Calculated properties

hybrid DFT (HSE06) gives a N_O-Cu_Zn pair in ZnO (charge +3, spin 1/2, about Cs symmetry, nucleus: O with 4 Zn at 1.91 to 2.10 Å, 4.01 Å from the atom with the most spin) (remark: may be spin-contaminated) an isotropic ¹⁷O HFCC of 8.46 MHz, an electron–nuclear dipolar coupling constant T for ¹⁷O (A∥ = A_iso + 2T) of 2.46 MHz, a nuclear quadrupole coupling constant of ¹⁷O of -0.94 MHz, a nuclear quadrupole coupling asymmetry η of 0.03, a spin-up minus spin-down electron count in the atom's Voronoi cell of -0.013 electrons and a spin-up minus spin-down s occupation in the atom's PAW sphere of -0.001 electrons. hybrid DFT (HSE06) predicts that Sc_Mg in MgO (charge 0, spin 1/2, about D4h symmetry, nucleus: O with 6 Mg at 2.09 to 2.11 Å, 4.71 Å from the atom with the most spin, mean of 8 alike) has a smallest-magnitude principal value of the ¹⁷O hyperfine tensor of -0.89 MHz, a ¹⁷O principal hyperfine coupling constant (middle by magnitude) of -0.91 MHz, a principal component of A(¹⁷O) with the largest absolute value of -1.38 MHz and a core contribution to the ¹⁷O Fermi contact term of 0.03 MHz. hybrid DFT (HSE06) predicts that a W_Hf-Ba_Hf pair in m-HfO2 (charge state +1, total spin 1/2, approximate point group C1) (remark: a lower, rearranged state exists) has a total spin population on the Ba atoms of 0.02 electrons, a total spin population on the Hf atoms of -0.03 electrons, a total spin population on the O atoms of 1.01 electrons and a total spin population on the W atoms of 0.00 electrons. r²SCAN+rVV10 gives the band of the antisymmetric C-H stretch of CH3 bonded to N (the lower in wavenumber of 2 such; 5 modes per cell) at the reacting site after the step Hf-O-H* + Zr(NMe2)4 → Hf-O-Zr(NMe2)3* + HNMe2 (earlier: HfCl4 binds at O-H and loses Cl as HCl, then H2O replaces the grafted group's Cl with OH, releasing HCl (three times)) on α-cristobalite SiO2(101) with a single-silanol density of 4.9 nm⁻² (A_cell = 1.6 nm²) (remark: such values missed their lab check in r2SCAN+rVV10; the product may have lower forms) an intensity-weighted average harmonic wavenumber of 2975 1/cm, an anharmonic vibrational frequency in the Morse approximation of 2843 1/cm and an ω_harm (D in place of H) of 2202 1/cm. G0W0@ωB97X-D3(BJ)//ωB97X-D3(BJ) gives gaseous RhCp(CO)(N2) (name: carbonyl(cyclopentadienyl)(dinitrogen)rhodium) (remark: not checked against measurements) an electron binding energy of occupied level 13, numbered downward from the highest with degenerate levels taken together of 17.8 eV, an electron binding energy of occupied level 14, numbered downward from the highest with degenerate levels taken together of 18.3 eV, an electron binding energy of occupied level 15, numbered downward from the highest with degenerate levels taken together of 18.4 eV, an electron binding energy of occupied level 16, numbered downward from the highest with degenerate levels taken together of 19.8 eV, an electron binding energy of occupied level 17, numbered downward from the highest with degenerate levels taken together of 22.8 eV and an electron binding energy of occupied level 18, numbered downward from the highest with degenerate levels taken together of 27.2 eV. PBEsol on r²SCAN geometries predicts that Ag diffusion by exchange with a vacancy in RhSi (Pnma, #62) (substitutional on the Si site, paired with a Si vacancy, b < a < c setting) (remark: not checked against measurements) has an Eb(solute–vacancy), with Eb > 0 for attraction of 0.41 eV. DFT (PBEsol) predicts that migration of interstitial O along the Σ3 (111) symmetric tilt grain boundary about [1-10] in CsCl-structured IrAl (remark: not checked against measurements; some host atoms leave their sites in the lowest form) has a migration barrier in the easiest direction minus the bulk's, plus the segregation energy of -1.84 eV. r²SCAN-D4/SMD//B3LYP-D4 predicts that the aqueous oxidation of the Si-Si bond of SiH-Si at a corner of a ten-atom cage cut from silicon and capped with H, as on a (111) face (a cluster model of silicon) by ClO⁻ (3 further explicit waters, etchant at 1 mol/L, multistep oxidation) (remark: this method missed its lab check; only the oxidant's O transfer was searched, and its Cl transfer may be much faster) has a Δ‡G at 25 °C (greatest increase from the reactants or any preceding local minimum) of 43.1 kJ/mol and a log10 of the Eyring rate constant per bond (s⁻¹) at 25 °C and 1 M etchant of 5.2. r²SCAN+rVV10 gives HfCp(NMe2)3 adsorbed on Ge(100)-(2×1), with one OH and one H on each dimer, and every OH on the same side of the row (coverage 0.78 per nm², reacted: HfC11H24N3 (with H from the surface, on O)) (remark: not checked against measurements; other products may be lower) a reactive adsorption energy E_ads vs. gas-phase adsorbate (more negative = stronger binding) of -2.31 eV. DFT (r2SCAN) gives Al0.67Sc0.33N:Ca,Ti (4.17 and 4.17 cat%, respectively), layered hexagonal structure with the layers fixed flat (fully relaxed, single Al28Sc16Ti2Ca2N48 SQS) (remark: not checked against measurements) an energy difference from the wurtzite phase, E − E_wurtzite of 65.4 meV per formula unit. DFT (r2SCAN) gives the Mg_Ru + O_i defect complex in Ru (P6_3/mmc, #194) (96-atom host supercell, defects separated by 1.84 Å, no host atom adjacent to both, 3 ruthenium atoms next to the oxygen) (remark: not checked against measurements) a binding energy Eb (positive values indicate an attractive interaction) of 0.866 eV. DFT (PBEsol) predicts that Ge diffusion along the Σ5 (310)[001] symmetric tilt grain boundary in fcc Au (remark: the same calculation in r2SCAN missed its lab check) has an activation energy difference relative to bulk diffusion, along the easiest direction of -0.26 eV and an activation enthalpy of s·δ·Dgb relative to volume diffusion, lowest-energy direction of -0.81 eV. ωB97M-V/SMD//B3LYP-D4 with no outer waters gives [Pd(C2H4NO2)2] dissolved in water (square planar, singlet, ligand bound by 2 amine N and 2 carboxyl O; ligand, in any protonation state: glycinate) a net atomic charge of palladium from intrinsic atomic orbitals of 0.91 e, a mean intrinsic atomic orbital charge per glycinate ligand of -0.45 e and a maximum hydrogen IAO charge of 0.351 e. r²SCAN ΔSCF predicts that a Be_i-Zn_Ga pair in GaN (charge +1, atom: Be with 3 N at 1.65 to 1.75 Å, 1 Zn at 2.23 Å and 4 Ga at 2.27 to 2.61 Å, part of the defect) (remark: such values missed their lab check, which had only other elements) has a Be 1s core-level binding energy shift relative to substitutional Be on the Ga site in charge state -1 of 2.16 eV. DD-RSH-CAM predicts that Rh on Zr's site in HfZrO4 (P21) (an ordered alloy) (remark: less sure for a partly filled d or f shell; a charge may not be stable) has a (1+/2+) level relative to the valence band maximum of 1.04 eV and a (1+/2+) level's depth below the conduction band minimum of 5.68 eV. ωB97X-D3(BJ) gives gaseous TaBr2I3 a μ of 0.01 D.